Calculated properties

crystal	case	method	remark	Fermi level above the amorphous Al2O3 VBM at which charge states +1 and 0 have equal formation energy [eV]	Fermi level above the amorphous Al2O3 VBM at which charge states 0 and -1 have equal formation energy [eV]
interstitial H near the interface of amorphous Al2O3 on amorphous SiO2	3.6 Å into the amorphous SiO2 from interface 1, bonded to 1 O at charge +1, bonded to 1 Si at charge -1	HISS	one site in one model; a metastable level in HSE06; its depth differs with its charge; the same calculation in HSE06 missed its lab check	6.07	3.04